Simulation summary

Task: estimate the r2SCAN+rVV10 result for a surface Zn atom (bonded to 4 O; 1.3 Å below the adsorbate-free surface's top heavy atom; one of 4 alike) beside reacted InMe3 (split into C2H6In (on O) and CH3 (on Zn)) on hydroxylated (0001) surface of wurtzite ZnO with 5.6 bridging OH groups per nm² (coverage 0.92 per nm²) (remark: the slab has an unscreened polarization field; other products may be lower).
Answer: minimum bond distance r_min(Zn–O) 1.96 angstrom and longest Zn–O bond length 2.05 angstrom

Q: What does r2SCAN+rVV10 give for a surface Zn atom (bonded to 3 O; 1.2 Å below the adsorbate-free surface's top heavy atom) beside intact adsorbed SiMe3(NHSiMe3) on bare, unpassivated amorphous InGaZnO4 (coverage 0.86 per nm²) (remark: one small patch, and a learned potential made the glass; a bond of the surface opens)?
A: The minimum bond distance r_min(Zn–O) is 1.83 angstrom and the longest Zn–O bond length is 2.00 angstrom.